Computed values

Nb4Ta3 (space group I4/mmm) by PET-OMat-S (machine-learned potential) → arithmetic mean of the Voigt and Reuss shear moduli 14.22 GPa, E_Hill 41.54 GPa, single-crystal elastic constant C11 224.7 GPa, single-crystal elastic constant C12 151.2 GPa, single-crystal elastic constant C13 151.2 GPa, single-crystal elastic constant C33 224.5 GPa